DFT results

optB88-vdW run on Pb3CdSe3Te (space group R3m) (remark: doubtful) finished: electron band mass = 0.19 m0
r2SCAN run on Ba2AuInO4 (space group P4/mmm) finished: electron band mass = 0.31 m0
r2SCAN run on calcium cadmium zinc telluride (Ca2CdZnTe4) (space group I-4, #82) finished: electron band mass = 0.27 m0
PBEsol run on gold aluminum sulfide (AuAlS2) (space group P4_2/m, #84) finished: electron band mass = 0.51 m0
HLE17 run on magnesium cadmium mercury sulfide (Mg3CdHg2S6) (space group C2/m, #12) finished: electron band mass = 0.30 m0
mBEEF run on ZnMgLi2Rb2Se4 (space group C222, #21) finished: electron band mass = 0.28 m0
rVV10 run on silver zirconium chloride (Ag2ZrCl6) (space group R-3, #148) finished: electron band mass = 1.47 m0
r2SCAN run on Zn3Hg2S4Se (space group Imm2, #44) finished: electron band mass = 0.11 m0
PBEsol run on SrK2GeCl6 (space group R3, #146) finished: electron band mass = 0.92 m0
OFR2 run on Ge2Bi2S2Te3 (space group R3m, #160) finished: electron band mass = 0.24 m0
r2SCAN run on ordered SiS0.5Se1.5 (space group C2, #5) finished: electron band mass = 0.50 m0
HSE03 run on lead cadmium selenide (PbCd5Se6) (space group C2/m, #12) finished: electron band mass = 0.22 m0
mTASK run on hafnium zirconium titanium sulfide (Hf2ZrTiS8) (space group Pm, #6) finished: electron band mass = 0.77 m0
MVS run on potassium calcium antimonide (KCaSb) (space group P4/nmm, #129) finished: electron band mass = 0.72 m0
vdW-DF run on cadmium zirconium oxide (Cd2ZrO4) (space group Imma, #74) finished: electron band mass = 0.30 m0
TASK run on TaAg2AsO6 (space group P-1, #2) finished: electron band mass = 0.66 m0